First-principles data

With r2SCAN on HSE06 geometries, we obtain for a carbon–germanium defect pair (C_O–Ge_Si) in α-quartz silica (charge -1, spin 1/2, about C1 symmetry, nucleus: O with 2 Si at 1.61 to 1.62 Å, 3.53 Å from the atom with the most spin) a ¹⁷O NQCC of -5.35 MHz and a N↑ − N↓ in the atom's Voronoi cell of 0.009 electrons. With r2SCAN, we obtain for an O atom (neighbours Ga at 1.85 Å (which has 4 O), Ga at 1.89 Å (3 O), Zn at 2.01 Å (4 O); 2.94 Å from the defect) at an O vacancy (charge +1; the missing O was bonded to 1 In and 2 Ga; nearest metals Ga at 1.7 Å, In at 1.8 Å, Ga at 2.5 Å, Zn at 3.4 Å and In at 3.4 Å) in a-InGaZnO4 at a low density of 5.53 g/cm³ (remark: a learned potential made the glass; this form is never the stable one in HSE06) a l = 0 component of the spin population in the atom's PAW augmentation sphere of 0.010 electrons and a p-orbital spin population in the atom's PAW sphere of 0.059 electrons.